Calculated properties

Q: What does r²SCAN give for a (1 0 2̄)-oriented surface of triclinic Zn₄Ti₃Ge₃O₁₆ (space group #2)?
A: The surface energy γ is 1.1 J/m^2.

Q: What does r²SCAN give for triclinic Pd₈Zr₃₃N₃₀ (space group #2)?
A: The D_calc is 7.80 g cm⁻³, the ΔE vs. competing phases is 64 meV per atom, the cohesive energy is 6.85 eV per atom and the DOS at the Fermi level is 0.22 per eV per atom.

Q: What does r²SCAN give for tetragonal BaMn₄FeGeAs₂ (space group #123) (remark: the magnetic order is undecided)?
A: The largest local moment is 3.66 Bohr magnetons, the volume magnetization μ_0M is 0.19 T, the Fermi-level spin polarization magnitude is 11 % and the energy of the lowest non-ferromagnetic order relative to the ferromagnetic state is -52 meV per magnetic atom.

Q: What does HSE06 give for scheelite-type hafnium germanate?
A: The net magnetization is 0.0 μB/atom.

Q: What does r²SCAN give for a (1 0 0)-oriented surface of monoclinic ScH₂Br (space group #14)?
A: The surface energy γ is 0.0 J/m^2.

Task: estimate the r²SCAN result for tetragonal Sm₂DyAu₃Sb₄ (space group #122).
Answer: shear modulus G 43 GPa and Young's modulus 111 GPa

Task: estimate the G0W0 from r2SCAN result for rhombohedral CsYTe₂ (space group #166).
Answer: calculated G₀W₀ quasiparticle band gap 2.61 eV

Task: estimate the vdW-DF-cx result for RbSi3BP4 (space group P21/m).
Answer: net magnetization 0.0 μB/atom

Task: estimate the HSE06 result for monoclinic Cd₂P₃Cl (space group #15).
Answer: calculated minimum direct band gap 2.36 eV

Q: What does r²SCAN give for tetragonal Zr₄Si₅Se₃ (space group #99)?
A: The volume is 18 Å³/atom.

Q: What does r²SCAN give for tetragonal Ir₂ZnTe (space group #129)?
A: The volume is 20 Å³/atom.

Task: estimate the r²SCAN result for monoclinic Lu₁₂Zr₁₀O₃₄(BO₄)(PO₄) (space group #8).
Answer: D_calc 6.26 g cm⁻³, ΔE vs. competing phases 159 meV per atom and cohesive energy 7.17 eV per atom